DFT results

Compound	Symmetry	Case	Method	Result
CdCu₂S₄Si	Pc	-	Boltzmann transport at a constant relaxation time (r2SCAN's bands fitted to HSE06's, with spin-orbit coupling)	maximum n-type power factor at 600 K (τ = 10 fs) 5.3 μW/(cm K²); n-type PF_max (best axis, 600 K, τ = 10 fs) 5.7 μW/(cm K²); p-type power factor maximised over carrier concentration at 600 K for a 10 fs scattering time 25.5 μW/(cm K²); best-axis power factor S²σ at optimal hole doping at 600 K for a relaxation time of 10 fs 38.0 μW/(cm K²); conductivity effective mass m*c at 600 K for a hole concentration of 10²¹ cm⁻³ 2.30 mₑ; thermoelectric power for 10²¹ holes/cm³ at 600 K assuming a constant relaxation time 144 μV/K
Na₃P	Pmmn	temperature: 600, bands: hse06, doping: 21	Boltzmann transport at a constant relaxation time (r2SCAN's bands fitted to HSE06's, with spin-orbit coupling)	maximum n-type power factor at 600 K (τ = 10 fs) 3.8 μW/(cm K²); n-type PF_max (best axis, 600 K, τ = 10 fs) 4.0 μW/(cm K²); ratio of the maximum n-type power factor along the best axis to the worst-axis power factor at the same carrier concentration and 600 K 1.1; thermoelectric power for 10²¹ holes/cm³ at 600 K assuming a constant relaxation time 183 μV/K; conductivity effective mass m*c at 600 K for a hole concentration of 10²¹ cm⁻³ 1.34 mₑ; hole complexity factor at 600 K and p = 10²¹ cm⁻³ 5.4
CaCdO₂	R-3m	temperature: 600, bands: hse06, doping: 21	Boltzmann transport at a constant relaxation time (r2SCAN's bands fitted to HSE06's, with spin-orbit coupling)	maximum n-type power factor at 600 K (τ = 10 fs) 6.4 μW/(cm K²); n-type PF_max (best axis, 600 K, τ = 10 fs) 6.4 μW/(cm K²); ratio of the maximum n-type power factor along the best axis to the worst-axis power factor at the same carrier concentration and 600 K 1.0; thermoelectric power for 10²¹ holes/cm³ at 600 K assuming a constant relaxation time 229 μV/K; conductivity effective mass m*c at 600 K for a hole concentration of 10²¹ cm⁻³ 1.36 mₑ; hole complexity factor at 600 K and p = 10²¹ cm⁻³ 9.6
realgar (As₄S₄)	-	-	Boltzmann transport at a constant relaxation time (r2SCAN's bands fitted to HSE06's, with spin-orbit coupling)	maximum n-type power factor at 600 K (τ = 10 fs) 16.3 μW/(cm K²); n-type PF_max (best axis, 600 K, τ = 10 fs) 23.0 μW/(cm K²); p-type power factor maximised over carrier concentration at 600 K for a 10 fs scattering time 13.8 μW/(cm K²); best-axis power factor S²σ at optimal hole doping at 600 K for a relaxation time of 10 fs 19.9 μW/(cm K²); inertial (conductivity) effective mass at 10²¹ electrons/cm³ and 600 K 2.43 mₑ; Seebeck coefficient at 600 K and an electron concentration of 10²¹ cm⁻³ in the constant relaxation time approximation -103 μV/K
InKO₂	R-3m	temperature: 600, bands: hse06, doping: 21	Boltzmann transport at a constant relaxation time (r2SCAN's bands fitted to HSE06's, with spin-orbit coupling)	maximum n-type power factor at 600 K (τ = 10 fs) 6.6 μW/(cm K²); n-type PF_max (best axis, 600 K, τ = 10 fs) 7.4 μW/(cm K²); ratio of the maximum n-type power factor along the best axis to the worst-axis power factor at the same carrier concentration and 600 K 1.4; thermoelectric power for 10²¹ holes/cm³ at 600 K assuming a constant relaxation time 275 μV/K; conductivity effective mass m*c at 600 K for a hole concentration of 10²¹ cm⁻³ 2.76 mₑ; hole complexity factor at 600 K and p = 10²¹ cm⁻³ 5.9
O₂Sr	C2/c	-	Boltzmann transport at a constant relaxation time (r2SCAN's bands fitted to HSE06's, with spin-orbit coupling)	maximum n-type power factor at 600 K (τ = 10 fs) 91.6 μW/(cm K²); n-type PF_max (best axis, 600 K, τ = 10 fs) 214.0 μW/(cm K²); p-type power factor maximised over carrier concentration at 600 K for a 10 fs scattering time 39.2 μW/(cm K²); best-axis power factor S²σ at optimal hole doping at 600 K for a relaxation time of 10 fs 79.0 μW/(cm K²); inertial (conductivity) effective mass at 10²¹ electrons/cm³ and 600 K 1.17 mₑ; Seebeck coefficient at 600 K and an electron concentration of 10²¹ cm⁻³ in the constant relaxation time approximation -195 μV/K
Cl₂Hg	Cmce	temperature: 600, bands: hse06, doping: 21	Boltzmann transport at a constant relaxation time (r2SCAN's bands fitted to HSE06's, with spin-orbit coupling)	maximum n-type power factor at 600 K (τ = 10 fs) 8.5 μW/(cm K²); n-type PF_max (best axis, 600 K, τ = 10 fs) 9.8 μW/(cm K²); ratio of the maximum n-type power factor along the best axis to the worst-axis power factor at the same carrier concentration and 600 K 1.4; thermoelectric power for 10²¹ holes/cm³ at 600 K assuming a constant relaxation time 192 μV/K; conductivity effective mass m*c at 600 K for a hole concentration of 10²¹ cm⁻³ 2.55 mₑ; hole complexity factor at 600 K and p = 10²¹ cm⁻³ 2.3
GePtTe	P2₁3	-	Boltzmann transport at a constant relaxation time (r2SCAN's bands fitted to HSE06's, with spin-orbit coupling)	maximum n-type power factor at 600 K (τ = 10 fs) 48.8 μW/(cm K²); n-type PF_max (best axis, 600 K, τ = 10 fs) 48.8 μW/(cm K²); p-type power factor maximised over carrier concentration at 600 K for a 10 fs scattering time 70.4 μW/(cm K²); best-axis power factor S²σ at optimal hole doping at 600 K for a relaxation time of 10 fs 70.4 μW/(cm K²); thermopower of the undoped material at 600 K 352 μV/K; inertial (conductivity) effective mass at 10²¹ electrons/cm³ and 600 K 0.74 mₑ
PbTe₃Tl₄	I4/mcm	temperature: 600, bands: hse06, doping: 21	Boltzmann transport at a constant relaxation time (r2SCAN's bands fitted to HSE06's, with spin-orbit coupling)	maximum n-type power factor at 600 K (τ = 10 fs) 6.5 μW/(cm K²); n-type PF_max (best axis, 600 K, τ = 10 fs) 27.0 μW/(cm K²); ratio of the maximum n-type power factor along the best axis to the worst-axis power factor at the same carrier concentration and 600 K 4.1; thermoelectric power for 10²¹ holes/cm³ at 600 K assuming a constant relaxation time 59 μV/K; conductivity effective mass m*c at 600 K for a hole concentration of 10²¹ cm⁻³ 0.64 mₑ; hole complexity factor at 600 K and p = 10²¹ cm⁻³ 2.0
P₄Se₃	Pnma	-	Boltzmann transport at a constant relaxation time (r2SCAN's bands fitted to HSE06's, with spin-orbit coupling)	maximum n-type power factor at 600 K (τ = 10 fs) 12.5 μW/(cm K²); n-type PF_max (best axis, 600 K, τ = 10 fs) 18.2 μW/(cm K²); p-type power factor maximised over carrier concentration at 600 K for a 10 fs scattering time 12.0 μW/(cm K²); best-axis power factor S²σ at optimal hole doping at 600 K for a relaxation time of 10 fs 20.4 μW/(cm K²); inertial (conductivity) effective mass at 10²¹ electrons/cm³ and 600 K 2.88 mₑ; Seebeck coefficient at 600 K and an electron concentration of 10²¹ cm⁻³ in the constant relaxation time approximation -106 μV/K
Co₂Ge₅Li₃Ni₃ScTi₄	P1	-	Boltzmann transport at a constant relaxation time (r2SCAN's bands fitted to HSE06's, with spin-orbit coupling)	maximum n-type power factor at 600 K (τ = 10 fs) 20.2 μW/(cm K²); n-type PF_max (best axis, 600 K, τ = 10 fs) 31.1 μW/(cm K²); p-type power factor maximised over carrier concentration at 600 K for a 10 fs scattering time 50.1 μW/(cm K²); best-axis power factor S²σ at optimal hole doping at 600 K for a relaxation time of 10 fs 58.7 μW/(cm K²); inertial (conductivity) effective mass at 10²¹ electrons/cm³ and 600 K 2.03 mₑ; Seebeck coefficient at 600 K and an electron concentration of 10²¹ cm⁻³ in the constant relaxation time approximation -120 μV/K